HSE06 on r2SCAN geometries gives a Zn atom (bonded to 4 O at 1.90 to 2.06 Å) in a-InGaZnO (In:Ga:Zn = 4:1:1) (defect-free, quenched sample 5) (remark: such values missed their lab check; a learned potential made the glass) a ⁶⁷Zn NQCC (C_Q) of -23.3 MHz.
HSE06 on r2SCAN geometries gives a Zn atom (bonded to 5 O; to 4 O without the defect; 3.92 Å from the defect) at an O vacancy (charge 0; the missing O was bonded to 4 Zn; nearest metals Zn at 1.6 Å, Zn at 1.8 Å, Zn at 1.8 Å, Zn at 2.2 Å and Zn at 2.7 Å) in amorphous In-Zn oxide (In:Zn = 1:5) (remark: such values missed their lab check; a learned potential made the glass; it may ionize in a larger cell) a ⁶⁷Zn NQCC (C_Q) of 26.8 MHz.
HSE06 on r2SCAN geometries gives a Zn atom (bonded to 4 O; 2.62 Å from the defect) at an O vacancy holding one H (charge +1; as H on metal; the missing O was bonded to 1 Ga and 3 Zn; nearest metals Zn at 1.8 Å, Zn at 1.8 Å, Zn at 2.7 Å, Zn at 2.9 Å and Ga at 2.9 Å) in a-InGaZnO (In:Ga:Zn = 1:3:6) (remark: such values missed their lab check; a learned potential made the glass; includes a lasting rearrangement of the glass) a ⁶⁷Zn NQCC (C_Q) of 28.3 MHz.
LAK on r2SCAN geometries predicts that a Zn atom (bonded to 4 O; 3.20 Å from the defect) at an O vacancy (charge +2; the missing O was bonded to 2 In and 1 Ga; nearest metals In at 2.2 Å, Ga at 2.8 Å, In at 3.0 Å, Zn at 3.2 Å and Ga at 3.3 Å) in a-InGaZnO (In:Ga:Zn = 1:3:2) (remark: such values missed their lab check; a learned potential made the glass) has a ⁶⁷Zn NQCC (C_Q) of 31.1 MHz.